First-principles data

In2AlAs2Sb (Imm2, no. 44) was studied in hybrid DFT (HSE06), where its calculated Eg equals 0.69 eV.
Within DFT-PBEsol, Cl substituting for S in a sheet of TaSSe (1 in 12) is found to have a substitution energy of -0.43 eV.